Task: estimate the HSE06 result for monoclinic CuCd₂GaTeS₃ (space group Cm).
Answer: theoretical band gap 1.70 eV

Q: What does HSE06 give for a tetragonal Ag₃SiTe₄(100) slab (space group I-42m) (6.2 Å thick)?
A: The theoretical band gap is 0.00 eV.

Task: estimate the r²SCAN result for the (100) surface of Ti2MoGa2 (space group P4/mbm) (13.5 Å film).
Answer: theoretical band gap 0.00 eV

Task: estimate the HSE06 result for a rhombohedral cobalt copper oxide CoCuO₃(11-20) slab (space group R-3) (7.2 Å thick) (remark: doubtful).
Answer: theoretical band gap 0.92 eV

Task: estimate the PBEsol result for a monoclinic intermetallic Pt₂AuZn₆(010) slab (space group C2/m) (5.7 Å thick).
Answer: theoretical band gap 0.00 eV

Q: What does r²SCAN give for tetragonal barium rhodium silver nitride Ba₂RhAgN (space group P4/mmm)?
A: The theoretical band gap is 0.00 eV.

Task: estimate the r2SCAN+D4 result for monoclinic Bi₅SbSe₃Te₆ (space group Cm).
Answer: theoretical band gap 0.51 eV

Task: estimate the N12-SX result for a (110) film of intermetallic La₂AuCu (about 8 Å thick, orientation given in the ordered crystal's axes, with mercury in place of the outermost gold).
Answer: theoretical band gap 0.00 eV

Q: What does PBEsol give for In2Al2P3Sb (space group Cm)?
A: The theoretical band gap is 0.00 eV.

Task: estimate the HSE06 result for monoclinic CdAl₄SbP₃Se (space group Pm).
Answer: theoretical band gap 1.24 eV

Task: estimate the TM result for a sheet of BiTe2 (space group C2/m) (2 layers).
Answer: theoretical band gap 0.71 eV

Task: estimate the optB86b-vdW result for Mg2Ir3Zn6 (space group C2/m).
Answer: theoretical band gap 0.00 eV